Calculated properties

With r²SCAN+D3, we obtain for BiVO4 (space group Cc) (no spin) a formation energy of -2.1 eV per atom. Calculations on FeOCl-type zirconium nitride chloride with r2SCAN meta-GGA (remark: or more) yield an electron mass in the heaviest direction of 50 mₑ and a hole mass in the heaviest direction of 50 mₑ. With r²SCAN+rVV10, we obtain for MgSb2Se4 (space group Fd-3m, cubic) a volume of 28 Å³ per atom. Calculations on scandium oxybromide (ScOBr) (space group Pmmn, orthorhombic) with r2SCAN meta-GGA yield a mean electron effective mass of 1.77 electron masses. Calculations on Li2InSb (space group Fm-3m) with r2SCAN meta-GGA yield a volume of 21 Å³ per atom. Calculations on Pd2Yb (space group Fd-3m, cubic) with r2SCAN meta-GGA yield a density of 11.55 g/cm³, an energy above competing phases of 0 meV/atom, a cohesive energy of 4.20 eV/atom and a states at Fermi level of 1.54 per eV per atom. With r²SCAN+rVV10, we obtain for barium hydride iodide (BaHI) (space group P-6m2, hexagonal) a density of 5.02 g/cm³, an energy above competing phases of 48 meV/atom and a cohesive energy of 3.41 eV/atom. Experiment gives BaHI (PbClF type, P4/nmm) a density of 4.8 g/cm³ (298 K). With r2SCAN meta-GGA, we obtain for Na5H5B6O14 (space group P-1, triclinic) a volume of 10 Å³ per atom. With r2SCAN meta-GGA, we obtain for Pb3O5Te (space group Cmc21, orthorhombic) a net magnetic moment of 0.0 μB per atom. With r²SCAN, averaged at 300 K, we obtain for AuYBa2O6 (space group Fm-3m, cubic) a mean hole mass of 4.69 mₑ. With r²SCAN+rVV10, we obtain for PbS (space group Pnma) a formation energy of -0.7 eV per atom. In experiments on PbS (Fm-3m), the formation enthalpy is -100.4 kJ/mol (298 K). Calculations on TlRbH2S2 (space group I4/m, tetragonal) with HSE06 hybrid DFT yield a calculated band gap of 3.0 eV. Calculations on BiSbIBr (space group C2/m, monoclinic) with r²SCAN+rVV10 yield a density-of-states mass of the electrons of 0.41 mₑ, an electron mass in the lightest direction of 0.14 mₑ, an electron mass in the heaviest direction of 2.04 mₑ, an electrons' distance to the next band at their edge of 0.75 eV, a density-of-states mass of the holes of 1.16 mₑ and a hole mass in the lightest direction of 0.38 mₑ. Calculations on Y3AsS2 (space group Immm, orthorhombic) with r2SCAN meta-GGA yield a density of 5.03 g/cm³, an energy above competing phases of -1 meV/atom and a states at Fermi level of 0.37 per eV per atom. Calculations on Tl2BaS2 (space group R-3m) with r²SCAN+rVV10 yield a mean electron effective mass of 0.54 electron masses. With r2SCAN meta-GGA, we obtain for delafossite copper aluminum oxide (space group R-3m, rhombohedral) a mean electron effective mass of 0.75 electron masses.